With HSE06, we obtain for Ir_Mo in 2H-molybdenum diselenide (remark: spin-orbit coupling matters here, and is left out; less sure for a partly filled d or f shell; a lower state may be missing) a (0/+) level relative to the valence band maximum of 0.54 eV, a (0/+) level's depth below the conduction band minimum of 0.87 eV, a (-/0) level relative to the valence band maximum of 1.15 eV and a (-/0) level's depth below the conduction band minimum of 0.27 eV.
Calculations on C_O in ordered Mg0.5Zn0.5O (space group Pmc21) (ordered alloy, 2a site coordinated by 2 Mg and 2 Zn at an average distance of 1.98 Å) with HSE06 (remark: an unsure finite-size correction; the host's gap may be too narrow) yield a (4+/6+) level relative to the valence band maximum of 0.59 eV and a (4+/6+) level's depth below the conduction band minimum of 3.28 eV.
With HISS, we obtain for a N_O-V_Zn pair in InGaZnO4 (IGZO) (space group P2/m) (with an ordered cation distribution, O site with local environment 2 Ga + 2 Zn, mean neighbour distance 2.03 Å, net spin moment 0 μB when the charge is -1 and 1 μB when it is -2, in a metastable geometry when it is -1) (remark: one charge is never the lowest (negative U); a lower electronic state was found; this method missed its lab check) a (2-/-) level relative to the valence band maximum of 1.04 eV and a (2-/-) level's depth below the conduction band minimum of 3.00 eV.
With HSE06, we obtain for W on Ga's site in Ga7AlAs8 (space group F-43m) (an ordered alloy, on the 4a site with 4 As neighbours at a mean 2.46 Å) (remark: spin-orbit coupling matters here, and is left out; less sure for a partly filled d or f shell) a (0/+) level relative to the valence band maximum of 0.92 eV and a (0/+) level's depth below the conduction band minimum of 0.56 eV.
With HSE06, we obtain for Na_Si in HfSiO4 (hafnium silicate) (space group I41/amd) (remark: the host's gap may be too narrow) a (0/+) level relative to the valence band maximum of 1.78 eV, a (0/+) level's depth below the conduction band minimum of 5.46 eV, a (3-/0) level relative to the valence band maximum of 2.64 eV and a (3-/0) level's depth below the conduction band minimum of 4.60 eV.
With HSE06, we obtain for Ta_i in zinc blende ZnS (space group F-43m) (remark: a lower state may be missing; spin-orbit coupling matters here, and is left out; less sure for a partly filled d or f shell; a charge may not be stable; an unsure finite-size correction; the host's gap may be too narrow; this method missed its lab check) a (3+/5+) level relative to the valence band maximum of 0.06 eV and a (3+/5+) level's depth below the conduction band minimum of 3.32 eV.
Calculations on Rh_Ga in ordered Ga0.75Al0.25P (space group P-43m) (atomically ordered alloy) with r²SCAN with HSE06 band edges (remark: less sure for a partly filled d or f shell; a lower state may be missing) yield a (0/+) level relative to the valence band maximum of 0.67 eV, a (0/+) level's depth below the conduction band minimum of 1.62 eV, a (-/0) level relative to the valence band maximum of 1.19 eV and a (-/0) level's depth below the conduction band minimum of 1.10 eV.
Calculations on Au at a substitutional site adjacent to the vanadium interstitial in c-silicon (lowest-energy structure taken separately for each charge) with HSE06 (remark: the spin is unsure) yield a (-/0) level relative to the valence band maximum of 0.73 eV, a linear pressure coefficient of ε(0/-1) − E_VBM of -3 meV/GPa and a pressure coefficient of the depth of the (0/-1) charge transition level below the conduction band edge of -15 meV/GPa.
With HSE06, we obtain for a Si_Al-V_N pair in 2H-aluminum nitride (total spin moment of 0 μB in the +2 charge state and 1 μB in the +1 charge state) (remark: the pair isn't bound at some charges) a (+/2+) level relative to the valence band maximum of 3.15 eV and a (+/2+) level's depth below the conduction band minimum of 2.45 eV.
With HSE06, we obtain for Sn_Al in magnesium aluminate spinel (space group Fd-3m) (remark: the host's gap may be too narrow; this method missed its lab check) a (-/+) level relative to the valence band maximum of 5.55 eV and a (-/+) level's depth below the conduction band minimum of 1.63 eV.
Calculations on Hf on Al's site next to Mg on Al's site in theta-Al2O3 (space group C2/m) (in its lowest form at each charge) with HSE06 (remark: its two charges lie on unlike sites or axes; not checked against measurements) yield a (-/0) level relative to the valence band maximum of 6.16 eV, a linear pressure coefficient of ε(0/-1) − E_VBM of 8 meV/GPa and a pressure coefficient of the depth of the (0/-1) charge transition level below the conduction band edge of 38 meV/GPa.
Calculations on interstitial Mo in cubic SrTiO3 (space group Pm-3m) with HSE06 (remark: a lower state may be missing; less sure for a partly filled d or f shell; the host's gap is unsure; this method missed its lab check) yield a (4+/5+) level relative to the valence band maximum of 1.86 eV, a (4+/5+) level's depth below the conduction band minimum of 1.47 eV and a (2+/4+) level's depth below the conduction band minimum of 0.58 eV.
With DD-PBE0 on r²SCAN geometries, we obtain for a single Ag impurity in hydrogenated a-SiC with 42% H (averaged over the lowest-energy site in each cell) (remark: not checked against measurements; the glass is a bond-switching model) a (0/+) level relative to the valence band maximum of 2.02 eV and a (-/0) level relative to the valence band maximum of 2.18 eV.
Calculations on interstitial Si in InAlP2 (space group P-4m2) with G₀W₀@r²SCAN + r²SCAN relaxation energies (remark: a lower state may be missing; not converged with the cell's size; not checked against measurements) yield a (0/2+) level relative to the valence band maximum of 1.23 eV.
With HSE06, we obtain for Si_As in luzonite-type Ga0.75Al0.25As (atomically ordered alloy) (remark: may be too deep; not checked against measurements) a (-/0) level relative to the valence band maximum of 0.24 eV and a (-/0) level's depth below the conduction band minimum of 1.43 eV.
With r²SCAN, we obtain for Sn on C's site next to interstitial H in C (space group Fd-3m) (in its lowest form at each charge) (remark: the pair may not be bound) a (0/+) level relative to the valence band maximum of 2.18 eV, a linear pressure coefficient of ε(+1/0) − E_VBM of 16 meV/GPa and a pressure coefficient of the depth of the (+1/0) charge transition level below the conduction band edge of -10 meV/GPa.